DFT results

1. Cs8Ga5H15 (Fd-3): DFT-r2SCAN bulk modulus 12 GPa
2. Ca2B5O9Cl·H2O (Cc): DFT-r2SCAN electron mass (at 25° from [10−1]) 0.53 m_e, electron mass (across that direction) 0.59 m_e
3. Rb4PbBr6 (R-3c): r2SCAN+rVV10 shear modulus 8.6 GPa, Young's modulus 21.8 GPa, Poisson ratio 0.27, density 4.15 g/cm³, hydrostatic bulk modulus 15.5 GPa, universal anisotropy index 0.27
4. Ca3Rh2(SeO3)6 (R-3c): r2SCAN shifted to the HSE06 gap onset of direct absorption at 1 per μm 3.65 eV, calculated onset above band gap 0.02 eV, onset of direct absorption at 10 per μm 3.97 eV, direct absorption at 589 nm 0.00 per μm, efficiency of an ideal solar cell 0.5 μm thick by direct absorption 0.7 %
5. Zr8O3N (#12): DFT-r2SCAN interband ε2 (3 eV) 12, interband ε2 (5 eV) 8.0
6. Ru3NbTa2 (#123): DFT-r2SCAN plasma frequency 4.18 eV, rms Fermi velocity 4.28 ×10⁵ m/s, resistivity times mean free path 13.4 ×10⁻¹⁶ Ω m², lowest plasma frequency 3.46 eV, highest plasma frequency 4.49 eV, resistivity times mean free path along best axis 12.6 ×10⁻¹⁶ Ω m²
7. CuY2S4 (#14): DFT-r2SCAN electron mass (along b) 1.5 m_e, electron mass (at 17° from a) 1.6 m_e, electron mass (at 17° from the normal to the ab plane) 5.9 m_e
8. MnV12Ge3 (#47): DFT-r2SCAN electrons per atom (filled shells, Ge 4p) 3.3, band centre from the Fermi level (filled shells, Ge 4p) -3.74 eV
9. La2Y2Ag (I4/mmm): DFT-r2SCAN width of hyperbolic range 0.00 eV, mean interband ε2 from 800 to 2500 nm 33
10. SnCu2Sr2 (#71): DFT-r2SCAN (remark: metallic, and in good metals electrons carry most of the heat) bulk over shear modulus 1.88, longitudinal sound speed 3.81 km/s, transverse sound speed 2.13 km/s, mean sound speed 2.37 km/s, Debye temperature 242 K, minimum lattice thermal conductivity 0.53 W/(m K)
11. AlMnCl6 (#5): r2SCAN+U+rVV10 shifted to the HSE06 gap refractive index at 589 nm (at 36° from c) 1.97, refractive index at 589 nm (along b) 2.07, refractive index at 589 nm (at 20° from a) 2.36
12. Os2KO6 (#2): DFT-r2SCAN nearest neighbours (Os–O) 1.87 Å, nearest neighbours (K–O) 2.71 Å
13. CuPtCaGe2 (#119): DFT-r2SCAN states at the Fermi level per eV per atom of its element (Ca 3d) 0.36, states at the Fermi level per eV per atom of its element (Pt 5d) 0.40, states at the Fermi level per eV per atom of its element (Cu 3d) 0.16, states at the Fermi level per eV per atom of its element (Ge 4s) 0.049, states at the Fermi level per eV per atom of its element (Ge 4p) 0.44
14. Zn3RuBa (#74): DFT-r2SCAN mean Bader basin volume (Ba) 27.6 Å³, mean Bader basin volume (Ru) 24.0 Å³, mean Bader basin volume (Zn) 19.8 Å³
15. Fe3NaO5 (#58): r2SCAN+U hole mass (along c) 0.59 m_e, hole mass (along a) 1.6 m_e
16. Sc6NiRh5 (Immm): DFT-r2SCAN width of hyperbolic range 0.00 eV, mean interband ε2 from 800 to 2500 nm 31